DFT results

| Crystal | Symmetry | Theory | Result |
|---|---|---|---|
| BaRhAl | Pnma | DFT (r2SCAN) | electrons per atom (filled shells, Ba 5p) 5.9; band centre from the Fermi level (filled shells, Ba 5p) -13.70 eV; electrons per atom (filled shells, Rh 4d) 8.8; band centre from the Fermi level (filled shells, Rh 4d) -2.22 eV; electrons per atom (filled shells, Al 3p) 2.1; band centre from the Fermi level (filled shells, Al 3p) -2.86 eV |
| VCo4Al5 | P4/mmm | DFT (r2SCAN) | electrons per atom (filled shells, V 3d) 4.0; band centre from the Fermi level (filled shells, V 3d) -1.69 eV; electrons per atom (filled shells, Co 3d) 8.1; band centre from the Fermi level (filled shells, Co 3d) -2.06 eV; electrons per atom (filled shells, Al 3p) 2.3; band centre from the Fermi level (filled shells, Al 3p) -4.26 eV |
| tetragonal IrAuZn2 | P4/mmm | DFT (r2SCAN) | electrons per atom (filled shells, Ir 5d) 8.6; band centre from the Fermi level (filled shells, Ir 5d) -2.56 eV; electrons per atom (filled shells, Au 5d) 9.7; band centre from the Fermi level (filled shells, Au 5d) -5.52 eV; electrons per atom (filled shells, Zn 3d) 10; band centre from the Fermi level (filled shells, Zn 3d) -7.65 eV |
| rhombohedral Mg16TaAl12 | R3m | DFT (r2SCAN) | electrons per atom (filled shells, Ta 5d) 4.4; band centre from the Fermi level (filled shells, Ta 5d) -1.85 eV; electrons per atom (filled shells, Al 3p) 3.0; band centre from the Fermi level (filled shells, Al 3p) -3.38 eV |
| triclinic MnAl2SeS3 | P1 | DFT (r2SCAN) | electrons per atom (filled shells, Mn 3d) 5.3; band centre from the valence band top (filled shells, Mn 3d) -2.31 eV; electrons per atom (filled shells, Al 3p) 1.6; electrons per atom (filled shells, Se 4p) 4.7; band centre from the valence band top (filled shells, Se 4p) -2.04 eV; electrons per atom (filled shells, S 3p) 4.8 |
| C16H12AgClN2O4S | P-1 | r2SCAN+rVV10 | electrons per atom (filled shells, Ag 4d) 9.8; band centre from the valence band top (filled shells, Ag 4d) -1.71 eV; electrons per atom (filled shells, C 2p) 2.8; band centre from the valence band top (filled shells, C 2p) -4.84 eV; electrons per atom (filled shells, O 2p) 4.7; band centre from the valence band top (filled shells, O 2p) -3.35 eV |
| orthorhombic LaZnGa2 | Pnma | DFT (r2SCAN) | electrons per atom (filled shells, La 5d) 2.2; band centre from the Fermi level (filled shells, La 5d) -2.01 eV; electrons per atom (filled shells, La 4f) 0.1; band centre from the Fermi level (filled shells, La 4f) -1.45 eV; electrons per atom (filled shells, Zn 3d) 9.9; band centre from the Fermi level (filled shells, Zn 3d) -7.36 eV |
| rhombohedral Ni5V(PO4)6 | R3 | r2SCAN+U | electrons per atom (filled shells, O 2p) 5.0; band centre from the valence band top (filled shells, O 2p) -3.20 eV |
| orthorhombic ZrNb2Rh5 | Pbam | DFT (r2SCAN) | electrons per atom (filled shells, Zr 4d) 2.9; band centre from the Fermi level (filled shells, Zr 4d) -2.97 eV; electrons per atom (filled shells, Nb 4d) 4.0; band centre from the Fermi level (filled shells, Nb 4d) -3.26 eV; electrons per atom (filled shells, Rh 4d) 8.2; band centre from the Fermi level (filled shells, Rh 4d) -3.18 eV |
| trigonal Tl3HgZn2F9 | P-3m1 | DFT (r2SCAN) | electrons per atom (filled shells, Zn 3d) 9.9; band centre from the valence band top (filled shells, Zn 3d) -3.42 eV; electrons per atom (filled shells, F 2p) 5.7; band centre from the valence band top (filled shells, F 2p) -2.71 eV |
| rhombohedral Mg2AgAu4Sn | R-3m | DFT (r2SCAN) | electrons per atom (filled shells, Ag 4d) 9.9; band centre from the Fermi level (filled shells, Ag 4d) -4.85 eV; electrons per atom (filled shells, Au 5d) 9.8; band centre from the Fermi level (filled shells, Au 5d) -4.96 eV; electrons per atom (filled shells, Sn 5s) 1.7; band centre from the Fermi level (filled shells, Sn 5s) -7.65 eV |
| rhombohedral Hf2SbTe2 | R-3m | r2SCAN+rVV10 | electrons per atom (filled shells, Hf 5d) 3.0; electrons per atom (filled shells, Sb 5s) 1.5; band centre from the Fermi level (filled shells, Sb 5s) -10.66 eV; electrons per atom (filled shells, Sb 5p) 3.8; band centre from the Fermi level (filled shells, Sb 5p) -3.96 eV; electrons per atom (filled shells, Te 5s) 1.8 |
| orthorhombic IrCu2Zn8 | Immm | DFT (r2SCAN) | electrons per atom (filled shells, Ir 5d) 8.6; band centre from the Fermi level (filled shells, Ir 5d) -2.81 eV; electrons per atom (filled shells, Cu 3d) 9.8; band centre from the Fermi level (filled shells, Cu 3d) -3.61 eV; electrons per atom (filled shells, Zn 3d) 10; band centre from the Fermi level (filled shells, Zn 3d) -7.77 eV |
| rhombohedral Ba6Rh2PtAu | R3 | DFT (r2SCAN) | electrons per atom (filled shells, Ba 5p) 6.0; band centre from the Fermi level (filled shells, Ba 5p) -13.86 eV; electrons per atom (filled shells, Rh 4d) 9.1; band centre from the Fermi level (filled shells, Rh 4d) -1.53 eV; electrons per atom (filled shells, Pt 5d) 9.5; band centre from the Fermi level (filled shells, Pt 5d) -2.79 eV |
| hexagonal K2PdO3 | P63/mcm | DFT (r2SCAN) | electrons per atom (filled shells, K 3p) 5.9; band centre from the valence band top (filled shells, K 3p) -12.88 eV; electrons per atom (filled shells, Pd 4d) 7.9; band centre from the valence band top (filled shells, Pd 4d) -3.59 eV; electrons per atom (filled shells, O 2p) 5.0; band centre from the valence band top (filled shells, O 2p) -2.37 eV |
| La2YAg2 | P21/m | DFT (r2SCAN) | electrons per atom (filled shells, Ag 4d) 9.7; band centre from the Fermi level (filled shells, Ag 4d) -5.18 eV |